Crystal & Case & Functional & Remark & Result \\
\hline
substrate-free HfO2 film with a thickness of 8 cation layers, cut parallel to the (001) plane of the polar Pca21 crystal & bulk P ∥ c, 2 H2O/face taken up in a 26 Å² cell, P+ and P− faces as cut & r2SCAN+rVV10 & not checked against measurements; the film left that phase as it relaxed, and what it became depends on the search & average nearest-neighbour bond length in cation plane 7 starting from the polarisation's positive face 2.110 Å; average nearest-neighbour bond length in cation plane 8 starting from the polarisation's positive face 2.117 Å \\
free-standing (011) slab of nonpolar orthorhombic (Pbcn) Hf0.5Zr0.5O2 with 8 cation layers & Miller indices referred to a 4.9 × 5.7 × 5.2 Å cell, alternating Hf and Zr planes, clean surface & r2SCAN+rVV10 & not checked against measurements & mean bond length in cation plane 7 from the higher-E_vac surface 2.069 Å; mean bond length in cation plane 8 from the higher-E_vac surface 2.024 Å \\